According to DFT-r2SCAN, a neutral Ag vacancy in Ca2RhAgN [P4/mmm] (30-atom cell) has a DOS within ~0.4 eV of EF of 0.378 states/eV per atom.